DFT results

PBE gives AgPbSn (space group Fmmm) a calculated energy band gap of 0.00 eV.
PET-OMAD-S (machine-learned potential) gives Ga4NAs2Sb (space group Pmm2) a θD from the mean sound velocity of 301.1 K.
LDA gives Zr2AlC (space group P6_3/mmc) (on the lattice of Ti2AlC) a density of states within about 0.2 eV of the Fermi energy of 0.684 states/eV per atom.
PBEsol gives Ta6CN5 (space group P2/m) (at 1.5 GPa) a lattice parameter a of 5.360 Å, a unit cell dimension b of 3.110 Å, a cell length c of 7.568 Å, a mass density of 15.37 g cm⁻³, a mean distance to the closest neighbouring atom of 2.171 Å and a distance from nitrogen to the closest atom in its first coordination shell of 2.175 Å.
PBEsol predicts that Cs2NaLaCl6 (space group Fm-3m) (on the lattice of Cs2NaInCl6) has a static dielectric constant of 9.9.
GW (G0W0 from PBE) predicts that LaYAl2O6 (space group I-42m) has a calculated energy band gap of 5.27 eV.
MACE-MPA-0 (machine-learned potential) predicts that CoCuAl4 (space group P4/mmm) has a volume per atom of 15.5 A^3/atom.
PBEsol predicts that Pt4Ni4Pd3Si5 (space group Pm) (+0.75% shear strain between [010] and [001]) has a mean distance to the closest neighbouring atom of 2.339 Å, a distance from palladium to the closest atom in its first coordination shell of 2.378 Å and a longest center-to-vertex distance in the Pd coordination polyhedron of 2.982 Å.